| compound | symmetry | system | functional | unit-cell parameter a [Å] | c lattice constant [Å] | density [g/cm^3] | nearest-neighbor distance averaged over all atoms [Å] | shortest Si–neighbor distance in the first coordination shell [Å] | longest Si–neighbour distance in the first coordination sphere [Å] |
|---|---|---|---|---|---|---|---|---|---|
| CdSiN2 | R3m | +0.5% biaxial strain in the (0001) plane | DFT-PBEsol | 3.148 | 17.08 | 5.724 | 1.835 | 1.633 | 1.633 |